Simulation summary

When a substitutional niobium impurity at the titanium site (Nb_Ti) (site 2 of 2) in GaTi₄C₂Se (#187) (1 in 16) is calculated with r2SCAN, the substitution energy E_sub is 0.28 eV.
When a substitutional nickel impurity at the niobium site (Ni_Nb) in M-NbYO₄ (1 in 4) is calculated with PBEsol, the net spin magnetisation per cell is 1 μ_B and the largest local magnetic moment (spin contribution) is 0.328 μ_B.
When Ga₄CuAg (#123) is calculated with PBEsol (remark: without LO-TO splitting), the maximum zone-center phonon frequency (no LO-TO splitting) is 220 cm^-1.
We ran PBEsol on the MnMoSc₂ (110) surface (#99) (6.4 Å film) and found that its surface energy σ is 1.63 J m-2.
We ran HISS on Zn₂MnN₃ (#36) (remark: not the ground state) and found that its largest local magnetic moment (spin contribution) is 2.079 μ_B.
We ran r2SCAN on the (100) surface of Mg2ScCu (I4/mmm) (11.1 Å film) and found that its surface energy σ is 1.10 J m-2.
We ran r2SCAN+rVV10 on the Zn₆Ti₂Sc (101̄0) surface (#191) (6.4 Å film) and found that its calculated bandgap is 0.00 eV.
We ran HSE06 on a sheet of TiSnPtSe6 (P312) (2 layers) and found that its electron affinity (EA) is 5.06 eV.
We ran r2SCAN on Ti₁₄LaSe₁₂ (#8) and found that its unit-cell edge length a is 13.93 angstrom, its lattice parameter b is 10.72 angstrom and its unit-cell edge length c is 9.577 angstrom.
We ran r2SCAN+D3(BJ)+SOC on Ag₅Lu (#12) and found that its near-Fermi-level density of states (DOS, window half-width ≈ 0.4 eV) is 0.383 states/eV per atom.
We ran LDA on a substitutional cadmium impurity at the copper site (Cd_Cu) in VCuAg₂Te₄ (#111) (1 in 4) and found that its calculated energy gap between occupied and unoccupied states is 0.000 eV.
We ran PBEsol on the PtRh₄Mg₅ (110) surface (#123) (6.6 Å film) and found that its near-Fermi-level density of states (DOS, window half-width ≈ 0.2 eV) is 0.965 states/eV per atom.
We ran LDA on a substitutional zinc impurity at the indium site (Zn_In) (site 3 of 8) in ordered InTe₀.₂₅Se₀.₃₇₅S₀.₃₇₅ (#6) (1 in 16) and found that its calculated energy gap between occupied and unoccupied states is 0.000 eV.
When the Al₃AgNiPt (112̄0) surface (#156) (5.8 Å film) is calculated with r2SCAN, the surface energy σ is 1.38 J m-2.
When HgBaAsF (#129) is calculated with SevenNet-0 (machine-learned potential), the cell volume per atom is 24.5 A^3/atom.
We ran r2SCAN on a neutral strontium-on-bismuth antisite defect (Sr_Bi) (site 1 of 3) in Bi₃Sr₅O (#69) (36-atom cell, from the pure elements) and found that its ΔEf is 3.86 eV.